Calculated properties

Formula & Space group & Theory & Remark & WIr$_3$–WRh$_3$ mixing energy (P63/mmc endmembers as reference) [meV atom⁻¹] \\
\hline
Ir2 Rh1 W1 & #63 & optB88-vdW & doubtful: it includes the strain energy of another functional's geometry & -1.703 \\